Relaxed structures from a DFT study of these cases:
- an O vacancy with added NH near the interface of amorphous HfO2 on amorphous Al2O3
- an O vacancy near the interface of amorphous HfO2 on amorphous Al2O3

They can include metastable forms and reference structures, such as a clean host or a free molecule. Learned potentials proposed many of the starting structures, and made any amorphous part.

A periodic cell (Al52HHf40NO157, charge +1, net moment 1 μB), relaxed in r2SCAN:
251
Lattice="11 0 0 0 11 0 0 0 23.3476" pbc="T T T"
Al 3.323 7.153 0.048
O 0.76 4.511 0.15
Hf 0.065 6.554 0.221
Hf 1.183 9.498 0.361
O 2.417 0.164 0.54
Hf 4.694 2.289 0.459
O 9.675 3.098 0.533
O 3.764 5.442 0.553
O 7.127 7.262 0.621
Hf 8.172 1.856 0.821
Hf 4.533 9.989 0.982
O 10.082 8.23 1.133
Hf 8.101 8.936 1.096
O 1.704 7.597 1.255
O 4.433 7.801 1.355
O 8.588 10.982 1.446
O 7.522 4.979 1.588
O 0.976 1.929 1.675
Hf 5.416 5.789 1.82
O 6.327 9.799 1.8
O 4.433 1.11 2.009
O 5.092 3.736 1.969
O 10.274 5.699 2.047
Hf 0.098 3.764 2.138
O 0.878 9.851 2.367
O 7.091 1.765 2.641
Hf 2.33 0.678 2.731
O 3.445 9.903 2.662
O 1.707 4.364 3.014
Hf 3.003 7.956 3.114
Hf 10.8 8.158 3.091
O 8.489 9.024 3.149
Hf 7.39 10.87 3.347
Hf 8.475 5.27 3.351
O 4.034 6.253 3.39
O 9.567 3.482 3.517
O 6.652 6.485 3.46
Hf 5.285 2.583 3.682
O 1.329 7.037 3.793
O 3.46 1.769 4.103
O 9.509 6.957 4.178
O 7.095 3.963 4.311
O 8.977 0.497 4.449
O 1.243 0.798 4.415
O 4.492 4.183 4.588
Hf 2.598 5.128 4.57
Hf 7.561 7.967 4.722
O 6.394 9.74 4.723
O 10.88 9.037 4.929
Hf 8.414 2.455 5.001
O 3.305 8.455 5
O 6.468 1.55 5.162
Hf 5.796 5.574 5.405
Hf 10.764 10.995 5.43
O 1.89 3.492 5.557
O 7.864 6.015 5.598
O 5.869 7.564 5.871
Hf 2.603 1.527 6.021
O 4.176 0.194 6.104
O 10.3 1.968 6.097
Hf 10.659 7.159 6.091
Hf 4.718 9.251 6.067
O 10.211 5.09 6.154
O 1.458 6.023 6.182
O 8.63 8.634 6.227
O 3.991 5.74 6.567
O 4.261 2.675 6.746
O 1.413 10.911 6.789
O 8.259 3.173 6.855
Hf 0.829 4.131 7.118
Hf 5.642 1.244 7.249
O 6.353 4.884 7.229
Hf 8.47 5.121 7.334
O 1.006 8.162 7.386
O 9.924 10.61 7.404
O 7.747 0.842 7.52
Hf 7.947 9.849 7.597
Hf 2.652 6.954 7.728
O 5.929 10.123 7.701
O 1.606 2.32 7.803
O 9.67 6.952 7.841
O 3.799 8.666 7.897
Hf 9.503 1.76 7.995
Hf 4.612 4.214 8.014
O 10.184 3.814 8.449
O 2.248 4.962 8.357
Hf 0.658 9.915 8.361
O 4.006 0.831 8.704
O 5.963 2.672 8.813
O 10.994 0.805 9.378
O 8.299 5.574 9.366
O 8.419 9.274 9.406
O 3.603 3.161 9.534
O 4.656 5.648 9.545
Hf 4.283 10.009 9.496
Hf 2.105 1.641 9.665
O 2.102 10.397 9.688
O 2.56 6.997 9.797
O 8.862 2.123 9.894
Hf 9.399 7.348 9.853
O 0.093 8.548 9.956
O 5.783 8.566 10.073
H 6.938 3.95 10.216
Hf 9.393 4.071 10.339
O 5.816 0.083 10.491
O 1.313 3.591 10.534
Hf 2.847 4.882 10.454
Hf 5.174 2.103 10.641
Hf 4.521 7.234 10.851
O 10.34 5.884 10.966
N 7.365 4.16 11.132
Hf 7.215 9.703 11.084
O 3.472 1.234 11.231
O 3.509 9.004 11.226
Hf 10.098 0.954 11.268
O 8.334 7.867 11.508
Hf 1.413 8.967 11.484
O 1.082 1.415 11.733
O 4.558 3.887 11.655
O 8.208 0.33 11.777
O 10.1 2.976 11.926
O 3.215 6.121 12.08
O 6.017 6.492 12.1
O 10.853 10.136 12.088
Al 0.855 3.219 12.199
Al 5.951 4.712 12.268
O 6.323 2.126 12.562
Al 10.687 6.168 12.681
Al 2.605 1.185 12.78
O 0.966 7.45 12.802
Al 7.39 7.308 12.944
O 6.778 9.11 12.996
O 0.697 4.791 13.084
Al 7.971 1.424 13.239
O 2.001 10.421 13.255
O 2.165 2.881 13.404
O 8.955 6.047 13.378
O 9.787 0.908 13.57
O 4.117 0.662 13.685
Al 2.666 6.644 13.666
O 6.556 4.598 13.929
Al 0.213 10.738 13.85
Al 5.498 1.633 14.079
O 3.441 8.22 14.06
O 8.567 2.891 14.185
Al 8.286 4.604 14.244
Al 3.488 10.032 14.301
O 6.913 0.567 14.461
O 4.342 5.886 14.517
Al 6.75 9.808 14.632
Al 1.471 4.101 14.68
O 6.746 7.29 14.745
O 0.769 1.212 14.935
Al 10.145 2.174 14.888
Al 4.849 7.564 15.039
O 1.893 5.857 15.098
Al 5.318 4.631 15.203
O 10.678 9.694 15.18
O 10.739 3.877 15.328
O 5.122 9.518 15.293
O 5.153 2.827 15.392
O 8.103 9.264 15.643
O 2.986 10.808 15.817
O 8.365 5.239 15.905
O 2.314 3.215 16.012
Al 8.11 7.432 15.965
Al 2.118 1.354 16.064
O 9.895 7.14 16.159
O 9.501 1.268 16.262
Al 9.244 10.464 16.363
Al 10.195 5.234 16.48
Al 0.001 8.511 16.47
O 4.261 7.378 16.707
Al 2.219 6.292 16.826
O 5.803 4.927 16.927
Al 4.294 10.325 17.022
O 1.567 7.969 17.132
Al 5.449 2.405 17.161
O 5.259 0.738 17.355
O 7.186 2.882 17.386
Al 7.571 4.688 17.414
O 0.661 5.57 17.386
O 7.299 7.211 17.538
Al 8.451 1.688 17.586
O 10.307 9.746 17.615
O 7.979 0.007 17.653
O 2.454 1.564 17.765
Al 2.498 3.401 17.797
O 3.138 5.201 17.904
Al 5.549 7.649 17.86
O 9.549 4.403 17.973
O 5.483 9.365 18.055
O 2.929 10.086 18.232
O 4.361 3.189 18.423
Al 4.838 5.002 18.485
Al 2.077 8.675 18.689
Al 6.831 10.275 18.729
O 1.131 3.566 18.957
O 9.105 2.077 19.144
Al 0.124 5.07 19.061
O 7.59 5.162 19.131
O 5.266 6.598 19.212
Al 10.656 10.403 19.233
Al 2.656 0.524 19.273
Al 7.98 7.009 19.314
O 9.703 6.899 19.52
O 7.619 8.887 19.54
O 0.824 0.654 19.559
Al 8.799 3.862 19.621
O 0.634 9.008 19.66
O 1.091 6.269 19.999
O 3.018 7.942 19.965
O 6.678 0.452 20.119
Al 0.968 2.325 20.206
O 2.721 2.011 20.303
O 5.331 4.448 20.291
Al 3.951 3.223 20.413
O 9.425 10.801 20.401
Al 8.248 1.297 20.548
Al 10.983 7.584 20.463
O 10.253 4.239 20.568
O 3.748 10.663 20.571
Al 2.669 6.332 20.806
O 7.815 3.062 20.881
Al 5.704 6.104 21.008
O 7.243 7.002 21.038
O 2.96 4.551 21.139
Al 3.949 8.907 21.165
Al 5.259 0.329 21.275
Al 7.226 8.744 21.251
O 5.045 2.259 21.442
O 5.634 9.388 21.568
Al 6.363 3.503 21.667
O 4.305 6.98 21.736
O 0.466 2.42 21.921
Al 9.54 10.654 22.15
O 0.087 8.107 22.168
O 8.487 1.045 22.32
Al 10.375 3.872 22.366
O 6.371 5.114 22.446
O 8.395 9.325 22.444
O 1.946 6.367 22.468
O 9.451 5.549 22.731
O 3.106 8.956 22.822
Al 2.513 4.563 22.921
O 0.086 10.963 22.895
O 5.178 0.404 23.049
O 2.824 2.8 23.246
Al 1.341 1.547 23.281
O 6.62 2.732 23.313
Al 7.787 5.745 23.325

A periodic cell (Al52HHf40NO157, net moment 2 μB), relaxed in r2SCAN:
251
Lattice="11 0 0 0 11 0 0 0 23.3476" pbc="T T T"
Al 3.314 7.166 0.019
O 0.761 4.521 0.152
Hf 0.054 6.559 0.25
Hf 1.197 9.507 0.339
Hf 4.7 2.306 0.447
O 2.424 0.174 0.532
O 9.678 3.084 0.514
O 3.764 5.456 0.528
O 7.118 7.255 0.643
Hf 8.175 1.849 0.813
Hf 4.518 9.995 0.969
Hf 8.065 8.946 1.085
O 1.747 7.611 1.17
O 10.05 8.231 1.15
O 4.427 7.831 1.326
O 8.598 10.984 1.47
O 7.488 4.968 1.595
O 0.996 1.943 1.682
Hf 5.367 5.827 1.849
O 6.315 9.83 1.8
O 4.409 1.156 2.013
O 5.069 3.764 1.961
O 10.196 5.647 2.019
Hf 0.077 3.775 2.153
O 0.878 9.865 2.349
O 7.065 1.766 2.62
O 3.436 9.935 2.649
Hf 2.353 0.726 2.756
O 1.651 4.413 3.046
Hf 2.896 7.997 3.068
Hf 10.662 8.336 3.143
O 8.44 9.032 3.166
Hf 8.435 5.258 3.341
O 3.907 6.28 3.318
Hf 7.38 10.89 3.372
O 9.545 3.474 3.528
O 6.596 6.455 3.494
Hf 5.29 2.63 3.663
O 1.177 7.183 3.701
O 3.482 1.826 4.139
O 9.418 6.961 4.179
O 7.086 3.96 4.343
O 1.262 0.852 4.442
O 8.965 0.546 4.481
O 4.508 4.226 4.612
Hf 2.609 5.158 4.603
Hf 7.458 7.927 4.73
O 6.347 9.74 4.721
Hf 8.387 2.497 5.044
O 3.21 8.519 4.957
O 10.769 9.15 4.975
O 6.449 1.543 5.144
Hf 10.767 0.099 5.479
O 1.908 3.507 5.561
Hf 5.715 5.544 5.645
O 7.747 6.038 5.746
O 5.757 7.574 5.869
O 1.327 6.048 6.043
Hf 4.636 9.27 6.022
O 4.176 0.252 6.074
Hf 2.628 1.621 6.097
O 10.054 5.08 6.108
Hf 10.526 7.176 6.076
O 10.283 2.074 6.167
O 8.575 8.602 6.217
O 3.812 5.857 6.472
O 1.417 0.012 6.826
O 8.095 3.164 6.901
O 4.344 2.807 6.997
Hf 0.638 4.125 6.999
Hf 5.647 1.228 7.18
O 0.914 8.201 7.31
O 9.902 10.616 7.408
O 7.725 0.811 7.489
O 6.278 5.001 7.525
Hf 8.426 5.099 7.474
Hf 7.92 9.824 7.581
Hf 2.547 6.945 7.654
O 5.878 10.104 7.687
O 1.598 2.423 7.825
O 9.591 6.921 7.847
O 3.694 8.686 7.84
Hf 9.423 1.784 8.068
O 10.075 3.789 8.385
O 1.487 5.327 8.401
Hf 0.649 9.927 8.358
O 3.856 0.772 8.65
Hf 4.878 4.024 8.624
O 5.995 2.342 8.927
O 4.113 5.892 9.304
O 10.999 0.812 9.364
O 8.393 9.239 9.372
Hf 4.275 9.915 9.419
O 8.399 5.468 9.526
Hf 2.208 1.648 9.602
O 3.173 3.508 9.672
O 2.121 10.327 9.748
O 2.212 7.303 9.922
Hf 9.425 7.317 9.858
O 10.982 8.681 9.915
O 8.853 2.171 9.973
O 5.79 8.435 10.016
Hf 2.179 5.228 10.288
O 5.85 10.933 10.42
Hf 9.618 4.03 10.484
O 0.788 3.773 10.565
O 5.596 3.977 10.79
Hf 5.602 1.886 10.874
Hf 4.542 7.118 10.874
O 10.54 6.046 11
Hf 7.243 9.59 11.063
O 3.711 1.483 11.224
O 3.633 8.937 11.234
Hf 10.194 0.806 11.28
Hf 1.516 8.861 11.342
O 8.341 7.833 11.474
O 1.281 1.432 11.589
O 8.252 0.251 11.77
O 3.193 5.942 12.011
O 10.146 2.654 12.096
N 8.304 4.45 12.099
Al 6.449 4.699 12.128
O 6.112 6.46 12.064
O 10.986 10.095 12.112
Al 0.85 3.152 12.231
Al 2.747 1.183 12.711
O 6.507 2.089 12.686
Al 10.721 6.252 12.768
O 1.103 7.429 12.83
Al 7.468 7.313 12.977
O 6.829 9.078 12.998
H 4.14 3.583 13.065
O 0.617 4.747 13.112
O 2.133 10.455 13.232
Al 8.136 1.307 13.335
O 2.232 2.889 13.367
O 4.276 0.627 13.608
O 9.048 6.378 13.579
Al 2.719 6.608 13.627
O 9.825 0.706 13.703
O 6.549 4.544 13.93
Al 0.341 10.653 13.881
Al 8.352 4.524 14.04
O 3.537 8.188 13.997
Al 5.631 1.557 14.175
O 8.624 2.776 14.328
Al 3.594 10.017 14.26
O 7.009 0.462 14.521
O 4.343 5.842 14.498
Al 1.498 4.097 14.688
O 6.733 7.292 14.746
Al 6.824 9.695 14.666
O 0.871 1.197 14.893
Al 10.221 2.096 14.931
Al 4.882 7.507 15.019
O 1.924 5.845 15.075
Al 5.319 4.556 15.162
O 10.831 9.62 15.222
O 5.171 9.488 15.305
O 10.822 3.798 15.366
O 5.21 2.729 15.456
O 8.221 9.167 15.618
O 8.424 5.188 15.815
O 3.118 10.854 15.772
Al 8.201 7.292 15.879
Al 2.201 1.361 16.034
O 2.406 3.214 15.986
O 9.973 7.063 16.219
O 9.674 1.198 16.35
Al 9.316 10.402 16.364
Al 10.251 5.181 16.455
Al 0.05 8.437 16.513
O 4.267 7.312 16.679
Al 2.303 6.265 16.812
O 5.832 4.878 16.892
Al 4.336 10.297 17.016
Al 5.525 2.349 17.22
O 1.62 7.918 17.159
Al 7.614 4.67 17.343
O 7.257 2.846 17.39
O 0.744 5.498 17.357
O 5.356 0.667 17.483
O 7.343 7.151 17.472
Al 8.535 1.655 17.58
O 10.337 9.675 17.643
O 8.01 10.983 17.604
O 2.511 1.557 17.743
Al 2.541 3.394 17.784
Al 5.593 7.593 17.801
O 3.197 5.164 17.913
O 9.603 4.39 17.961
O 5.486 9.298 18.017
O 2.937 10.077 18.192
O 4.418 3.151 18.437
Al 4.906 4.965 18.475
Al 2.109 8.66 18.691
Al 6.787 10.314 18.652
O 1.173 3.532 18.953
Al 0.173 5.034 19.03
O 7.616 5.139 19.079
Al 2.687 0.511 19.249
O 9.151 2.058 19.152
O 5.313 6.575 19.178
Al 10.687 10.374 19.239
Al 7.992 7.011 19.262
O 0.854 0.636 19.538
O 9.707 6.935 19.515
O 7.599 8.905 19.473
Al 8.822 3.855 19.597
O 0.685 8.998 19.691
O 3.064 7.923 19.942
O 1.109 6.263 19.964
O 6.7 0.449 20.104
Al 0.995 2.299 20.205
O 2.749 1.988 20.3
O 5.354 4.443 20.287
Al 3.973 3.212 20.403
O 9.452 10.783 20.402
Al 8.268 1.285 20.539
Al 10.998 7.568 20.465
O 3.789 10.65 20.528
O 10.273 4.245 20.553
Al 2.688 6.318 20.778
O 7.84 3.053 20.866
Al 5.732 6.109 20.987
O 7.258 7.02 20.993
O 2.977 4.539 21.121
Al 3.985 8.897 21.142
Al 7.244 8.763 21.189
Al 5.284 0.325 21.265
O 5.07 2.257 21.434
O 5.659 9.396 21.565
Al 6.389 3.506 21.652
O 4.327 6.978 21.719
O 0.482 2.421 21.915
Al 9.543 10.637 22.149
O 0.075 8.102 22.177
O 8.481 1.025 22.316
Al 10.383 3.882 22.356
O 6.408 5.119 22.414
O 1.944 6.36 22.427
O 8.384 9.319 22.436
O 9.449 5.553 22.727
O 3.117 8.976 22.777
Al 2.511 4.576 22.901
O 0.082 10.967 22.896
O 5.175 0.414 23.044
O 2.832 2.813 23.235
Al 1.354 1.563 23.288
O 6.63 2.744 23.307
Al 7.787 5.736 23.345

A periodic cell (Al52HHf40NO157, charge -2), relaxed in r2SCAN:
251
Lattice="11 0 0 0 11 0 0 0 23.3476" pbc="T T T"
Al 3.333 7.17 0.015
O 0.771 4.528 0.148
Hf 0.061 6.568 0.269
Hf 1.212 9.517 0.328
O 2.432 0.183 0.512
Hf 4.715 2.304 0.45
O 9.684 3.089 0.5
O 3.779 5.46 0.525
O 7.122 7.268 0.634
Hf 8.179 1.854 0.801
Hf 4.517 10.002 0.977
Hf 8.057 8.964 1.077
O 1.757 7.625 1.163
O 10.028 8.223 1.16
O 4.435 7.835 1.334
O 8.607 10.994 1.452
O 7.483 4.981 1.588
O 1.01 1.958 1.679
O 6.312 9.845 1.813
Hf 5.359 5.836 1.876
O 4.404 1.148 2.008
O 5.067 3.767 1.97
O 10.187 5.634 2.009
Hf 0.08 3.784 2.162
O 0.85 9.904 2.319
O 7.038 1.765 2.583
O 3.406 9.939 2.638
Hf 2.357 0.749 2.769
O 1.633 4.448 3.071
Hf 2.877 8.004 3.091
Hf 10.626 8.427 3.16
O 8.428 9.063 3.171
Hf 8.436 5.273 3.334
O 3.881 6.282 3.321
Hf 7.373 10.915 3.4
O 9.548 3.479 3.522
O 6.6 6.476 3.49
Hf 5.302 2.642 3.681
O 1.129 7.256 3.699
O 3.482 1.864 4.136
O 9.401 6.982 4.168
O 7.103 3.976 4.336
O 1.268 0.868 4.445
O 8.971 0.587 4.478
O 4.531 4.247 4.633
Hf 2.619 5.143 4.65
Hf 7.446 7.941 4.749
O 6.369 9.762 4.755
O 3.208 8.549 4.962
O 10.741 9.212 4.989
O 6.476 1.554 5.128
Hf 8.393 2.53 5.077
Hf 10.767 0.16 5.509
O 1.906 3.502 5.574
Hf 5.706 5.561 5.71
O 7.725 6.061 5.783
O 5.739 7.598 5.873
O 4.208 0.276 6.017
O 1.31 6.051 6.044
O 10.028 5.081 6.079
Hf 10.511 7.171 6.066
Hf 4.609 9.292 6.088
Hf 2.66 1.635 6.154
O 10.269 2.117 6.201
O 8.577 8.598 6.232
O 3.796 5.898 6.477
O 1.408 0.042 6.835
O 8.055 3.19 6.923
O 4.348 2.848 7.01
Hf 0.606 4.127 7.013
Hf 5.627 1.246 7.249
O 0.899 8.21 7.299
O 9.884 10.649 7.404
Hf 8.429 5.109 7.514
O 7.707 0.865 7.559
O 6.258 5.013 7.58
Hf 7.909 9.87 7.562
Hf 2.529 6.973 7.699
O 5.87 10.138 7.69
O 1.6 2.461 7.835
O 9.612 6.897 7.846
O 3.671 8.723 7.885
Hf 9.399 1.861 8.149
O 10.049 3.838 8.393
O 1.531 5.287 8.393
Hf 0.613 9.928 8.353
O 3.769 0.762 8.501
Hf 4.86 4.036 8.695
O 5.89 2.322 9.01
O 4.082 5.899 9.324
O 8.339 9.241 9.326
O 10.981 0.848 9.355
Hf 4.25 10.024 9.527
Hf 2.163 1.607 9.596
O 8.361 5.49 9.55
O 2.067 10.335 9.73
O 3.176 3.462 9.827
O 2.135 7.3 9.893
Hf 9.395 7.346 9.854
O 10.929 8.734 9.901
O 5.709 8.499 10.012
O 8.875 2.243 10.053
Hf 2.119 5.232 10.322
O 5.867 0.023 10.437
O 0.672 3.868 10.636
Hf 9.481 4.149 10.721
O 5.721 4.06 10.77
Hf 4.512 7.145 10.884
Hf 5.47 1.991 11.034
O 3.632 1.128 11.083
O 10.512 6.172 11.055
Hf 7.212 9.63 11.057
O 3.566 8.944 11.246
Hf 10.213 0.851 11.295
O 8.238 7.833 11.386
Hf 1.47 8.864 11.352
O 1.274 1.495 11.574
O 8.374 0.126 11.776
O 3.139 5.965 11.994
Al 6.544 4.808 12.127
O 6.031 6.524 12.096
O 0.01 10.123 12.104
O 10.123 2.637 12.24
Al 0.803 3.202 12.278
N 8.373 4.76 12.313
O 6.742 1.945 12.568
Al 2.768 1.177 12.677
H 4.61 2.727 12.766
Al 10.618 6.372 12.856
Al 7.488 7.342 12.948
O 1.095 7.474 12.859
O 6.806 9.1 12.987
O 0.543 4.829 13.162
O 2.124 10.437 13.243
Al 8.159 1.158 13.383
O 2.169 2.908 13.38
O 4.303 0.521 13.53
Al 2.666 6.608 13.617
O 9.831 0.602 13.79
O 9.127 6.998 13.765
O 6.428 4.338 13.898
Al 0.368 10.605 13.904
Al 5.569 1.669 13.971
O 3.542 8.158 13.979
Al 8.205 4.241 14.077
Al 3.611 9.991 14.237
O 6.917 0.461 14.518
O 8.598 2.599 14.452
O 4.301 5.776 14.461
Al 1.494 4.099 14.685
O 6.7 7.239 14.699
Al 6.795 9.706 14.662
O 0.904 1.152 14.909
Al 10.259 2.022 14.961
Al 4.883 7.433 14.966
Al 5.221 4.466 15.143
O 1.914 5.851 15.092
O 5.158 9.436 15.317
O 10.874 9.567 15.255
O 10.85 3.725 15.39
O 5.155 2.646 15.467
Al 8.351 7.249 15.584
O 8.218 9.165 15.588
O 8.462 5.127 15.691
O 3.172 10.869 15.756
Al 2.248 1.368 16.013
O 2.435 3.228 15.986
O 10.027 6.996 16.272
O 9.765 1.15 16.416
Al 10.296 5.139 16.433
Al 9.327 10.366 16.363
Al 0.066 8.388 16.543
O 4.263 7.238 16.64
O 5.806 4.861 16.846
Al 2.355 6.251 16.816
Al 4.371 10.254 16.977
Al 5.559 2.294 17.201
O 1.641 7.886 17.19
Al 7.601 4.8 17.282
O 7.276 2.873 17.363
O 0.797 5.441 17.355
O 7.413 7.009 17.359
Al 8.548 1.664 17.543
O 5.393 0.608 17.573
O 8.009 10.993 17.574
O 2.531 1.554 17.732
Al 5.659 7.52 17.696
O 10.324 9.622 17.662
Al 2.543 3.393 17.78
O 9.611 4.426 17.948
O 5.512 9.222 17.949
O 3.216 5.145 17.957
O 2.966 10.059 18.173
O 4.452 3.12 18.432
Al 4.936 4.935 18.461
Al 6.742 10.336 18.582
Al 2.134 8.653 18.695
O 1.177 3.51 18.966
Al 0.181 5.017 19.019
O 9.158 2.056 19.128
O 7.607 5.134 19.067
O 5.361 6.564 19.126
Al 2.714 0.499 19.223
Al 8.01 7.016 19.201
Al 10.697 10.355 19.229
O 7.595 8.907 19.401
O 0.875 0.614 19.527
O 9.714 6.958 19.52
Al 8.807 3.85 19.555
O 0.713 8.994 19.703
O 3.08 7.904 19.942
O 1.109 6.245 19.975
O 6.713 0.426 20.099
Al 1.013 2.269 20.201
O 2.765 1.968 20.295
O 5.348 4.447 20.282
Al 3.984 3.202 20.385
O 9.466 10.779 20.394
Al 8.271 1.28 20.508
O 10.25 4.243 20.542
Al 0.011 7.564 20.469
O 3.806 10.634 20.515
O 7.824 3.039 20.828
Al 2.7 6.3 20.769
Al 5.767 6.118 20.945
O 7.282 7.041 20.955
O 2.982 4.523 21.122
Al 7.27 8.783 21.127
Al 4.012 8.88 21.132
Al 5.299 0.314 21.257
O 5.077 2.252 21.428
O 5.682 9.392 21.547
Al 6.394 3.51 21.633
O 4.356 6.97 21.705
O 0.499 2.426 21.908
Al 9.545 10.646 22.142
O 0.088 8.104 22.185
O 8.488 1.039 22.297
Al 10.388 3.893 22.343
O 6.448 5.128 22.373
O 1.966 6.364 22.424
O 8.383 9.329 22.419
O 9.46 5.566 22.728
O 3.144 8.976 22.771
Al 2.523 4.581 22.899
O 0.086 10.97 22.886
O 5.187 0.409 23.04
O 2.847 2.819 23.242
Al 1.368 1.575 23.286
O 6.635 2.758 23.295
Al 7.793 5.75 23.339
